Simulation summary

An O atom (bonded to 2 Ga; 3.75 Å from the defect) at interstitial H (charge -1; as a hydroxyl; nearest metals Ga at 2.4 Å, Ga at 2.5 Å, Ga at 2.7 Å, Ga at 2.7 Å and Ga at 2.8 Å) in amorphous Ga2O3 was studied in r2SCAN (remark: such values missed their lab check; a learned potential made the glass; metals trap two of the electrons), where its nuclear quadrupole coupling constant C_Q of ¹⁷O equals -5.69 MHz and its EFG asymmetry parameter η equals 0.26.
Within r2SCAN, an O atom (bonded to 3 In; 1.95 Å from the defect) at interstitial H (charge +1; as a hydroxyl; nearest metals In at 2.7 Å, In at 2.8 Å, Zn at 2.8 Å, In at 2.9 Å and In at 3.1 Å) in indium zinc oxide (amorphous, 2 In per 1 Zn) (remark: such values missed their lab check; a learned potential made the glass) is found to have a nuclear quadrupole coupling constant C_Q of ¹⁷O of 2.84 MHz and an EFG asymmetry parameter η of 0.39.